r2SCAN+rVV10 run on clean (010)-oriented β-Ga₂O₃ slab, reaction Ga* + 3 HCl(g) + 2 NH3(g) → Ga vacancy holding 3 H + GaCl3(NH3)2(g) at a top Ga atom (originally bonded to 3 O), surface area of 1.37 nm² per cell (remark: not checked against measurements; the surface is metastable, as it has a lower form) finished: overall reaction energy per atom removed = -6.13 eV